Computed values

Task: estimate the vdW-DF3-opt1 result for a neutral vacancy on the Rb sublattice in Rb2NaNbOF5 in I4mm, no. 107 (30 atoms per supercell) (remark: doubtful: the average over energy may be far from the value at the Fermi level itself, and can even change the other way).
Answer: mean density of states in a window of roughly ±0.4 eV centred on E_F 0.291 states/eV per atom

Q: What does r²SCAN give for a neutral vacancy on the Se sublattice in Hf5Se4 (hafnium selenide) in I4/m, no. 87 (27 atoms per supercell)?
A: The mean density of states in a window of roughly ±0.4 eV centred on E_F is 0.546 states/eV per atom.

Task: estimate the r²SCAN result for WMo8Pt3 intermetallic in P2/m, no. 10.
Answer: mean density of states in a window of roughly ±0.4 eV centred on E_F 0.798 states/eV per atom

Q: What does SCAN give for TaNb2B4 (tantalum niobium boride) in Immm, no. 71?
A: The mean density of states in a window of roughly ±0.4 eV centred on E_F is 0.283 states/eV per atom.

Q: What does HISS give for a neutral Ba interstitial in BaMg8Al4 in I4/mmm (52-atom cell)?
A: The mean density of states in a window of roughly ±0.4 eV centred on E_F is 0.346 states/eV per atom.

Q: What does r2SCAN+SOC give for a neutral C interstitial in Ba8IrO2 (barium iridium oxide) in P-1, no. 2 (33 atoms per supercell)?
A: The mean density of states in a window of roughly ±0.4 eV centred on E_F is 0.857 states/eV per atom.

Task: estimate the HISS result for Mg9AlPd4Cu2 in P1 (far pair).
Answer: mean density of states in a window of roughly ±0.4 eV centred on E_F 0.281 states/eV per atom

Task: estimate the optB88-vdW result for Ca incorporated on the Bi sublattice (site 2 of 2) in Bi3Se4 (bismuth selenide) in R-3m, no. 166 (1 in every 12 substituted).
Answer: mean density of states in a window of roughly ±0.4 eV centred on E_F 0.318 states/eV per atom

Task: estimate the r²SCAN result for a neutral Zr vacancy (next to 5 Ge, 5 Ti and 5 Zr) in Zr5Ti5Ge6 in Amm2 (32-atom cell).
Answer: mean density of states in a window of roughly ±0.4 eV centred on E_F 0.610 states/eV per atom

Q: What does r²SCAN give for Zn incorporated on the Co sublattice in Hg2CuTi-type Mn2CoGe (12.5% Zn substitution) (remark: doubtful)?
A: The mean density of states in a window of roughly ±0.4 eV centred on E_F is 0.539 states/eV per atom, the spin polarization P close to the Fermi level is 16.26 %, the net spin magnetic moment per cell is 21.26 Bohr magnetons and the largest atomic spin magnetic moment is 3.503 Bohr magnetons.

Q: What does mTASK give for As incorporated on the Se sublattice (site 3 of 7) in ordered NbWSe3.5Te0.5 in P1, no. 1 (1 in every 14 substituted)?
A: The mean density of states in a window of roughly ±0.4 eV centred on E_F is 0.390 states/eV per atom.

Q: What does PBEsol give for Sc incorporated on the Ti sublattice (7-fold site) in Ti5Se4 (titanium selenide) in I4/m, no. 87 (1 in every 15 substituted)?
A: The mean density of states in a window of roughly ±0.4 eV centred on E_F is 0.768 states/eV per atom.

Q: What does BEEF-vdW give for a neutral vacancy on the La sublattice in La4Te7 (lanthanum telluride) in Cmm2, no. 35 (33 atoms per supercell)?
A: The mean density of states in a window of roughly ±0.4 eV centred on E_F is 0.321 states/eV per atom.

Task: estimate the LDA result for vanadium incorporated on the Ta sublattice in TaNb2AlB8 (tantalum niobium aluminum boride) in P6/mmm, no. 191 (1 in every 4 substituted).
Answer: mean density of states in a window of roughly ±0.4 eV centred on E_F 0.270 states/eV per atom

Task: estimate the vdW-DF-cx result for Fe incorporated on the Mn sublattice in ordered Zr0.5Ti1.5Mn in P4/mmm, no. 123 (1 in every 8 substituted).
Answer: mean density of states in a window of roughly ±0.4 eV centred on E_F 1.128 states/eV per atom

Q: What does r²SCAN give for Ga incorporated on the Pt sublattice (next to 4 Au and 8 Pt) in Pt6AuIn intermetallic in P4/mmm, no. 123 (1 in every 24 substituted)?
A: The mean density of states in a window of roughly ±0.4 eV centred on E_F is 0.789 states/eV per atom.

Task: estimate the HSE12 result for Co substituting for Cu in Ni3CuAl4 in Pmmm (1 in 4).
Answer: mean density of states in a window of roughly ±0.4 eV centred on E_F 0.245 states/eV per atom

Q: What does r2SCAN+rVV10 give for Co4PtAl5 intermetallic in P4/mmm, no. 123?
A: The mean density of states in a window of roughly ±0.4 eV centred on E_F is 0.365 states/eV per atom.

Task: estimate the r²SCAN result for a neutral vacancy on the Nb sublattice (8-fold site) in Nb3Ru5B2 (niobium ruthenium boride) in P4/mbm, no. 127 (40 atoms per supercell).
Answer: mean density of states in a window of roughly ±0.4 eV centred on E_F 0.422 states/eV per atom

Q: What does PBEsol give for Ga incorporated on the B sublattice in SrPt2B (strontium platinum boride) in P3212, no. 153 (1 in every 9 substituted)?
A: The mean density of states in a window of roughly ±0.4 eV centred on E_F is 0.355 states/eV per atom.

Task: estimate the PBEsol result for N substituting for C in Zr3AlC2 MAX phase in P63/mmc (1 in 16).
Answer: mean density of states in a window of roughly ±0.4 eV centred on E_F 0.302 states/eV per atom

Task: estimate the PBEsol result for Co2IrNi3GeSi5 in Pmm2, no. 25.
Answer: mean density of states in a window of roughly ±0.4 eV centred on E_F 0.402 states/eV per atom, spin polarization P close to the Fermi level -9.03 %, largest atomic spin magnetic moment 0.509 Bohr magnetons and formation energy referenced to the Pmm2 phases of Co3Ni3GeSi5 and Ir3Ni3GeSi5 28.50 meV/atom

Task: estimate the rev-vdW-DF2 result for HfSn2S2Te3Se in Cm, no. 8.
Answer: mean density of states in a window of roughly ±0.4 eV centred on E_F 0.355 states/eV per atom and formation energy referenced to the Cm phases of HfSn2S2Se4 and HfSn2S2Te4 -21.50 meV/atom

Task: estimate the r²SCAN result for TaNb2Cd2 intermetallic in I4/mmm, no. 139.
Answer: mean density of states in a window of roughly ±0.4 eV centred on E_F 0.605 states/eV per atom and formation energy referenced to the I4/mmm phases of Ta3Cd2 and Nb3Cd2 -4.106 meV/atom

Q: What does HSE06 give for CdSn3Te4 (cadmium tin telluride) in Pm-3m, no. 221 (remark: doubtful)?
A: The mean density of states in a window of roughly ±0.4 eV centred on E_F is 0.086 states/eV per atom.

Q: What does HISS give for a neutral vacancy on the Pt sublattice in Rh2Pt intermetallic in P-3m1, no. 164 (27 atoms per supercell)?
A: The mean density of states in a window of roughly ±0.4 eV centred on E_F is 0.856 states/eV per atom.

Task: estimate the r2SCAN+SOC result for a neutral B interstitial in Ru2CuAl3 intermetallic in P4/nmm, no. 129 (24 atoms per supercell).
Answer: mean density of states in a window of roughly ±0.4 eV centred on E_F 0.338 states/eV per atom

Q: What does HSE06 give for a neutral H interstitial in Y3Ir2In4 intermetallic in P-6, no. 174 (27 atoms per supercell)?
A: The mean density of states in a window of roughly ±0.4 eV centred on E_F is 0.445 states/eV per atom.

Q: What does HSE06 give for ordered Sn4BiAs1.5P0.5 in Pm, no. 6?
A: The mean density of states in a window of roughly ±0.4 eV centred on E_F is 0.326 states/eV per atom.

Task: estimate the r2SCAN-L result for Mo3W5Cr intermetallic in Imm2, no. 44.
Answer: mean density of states in a window of roughly ±0.4 eV centred on E_F 0.565 states/eV per atom

Task: estimate the r²SCAN result for neutral Te on the Y site (11-fold site) in Y6AlTe2 (yttrium aluminum telluride) in P-62m, no. 189 (27 atoms per supercell).
Answer: mean density of states in a window of roughly ±0.4 eV centred on E_F 0.935 states/eV per atom

Q: What does HSE06 give for B incorporated on the C sublattice in Y2RuAgC (yttrium ruthenium silver carbide) in P4/mmm, no. 123 (1 in every 6 substituted)?
A: The mean density of states in a window of roughly ±0.4 eV centred on E_F is 0.404 states/eV per atom.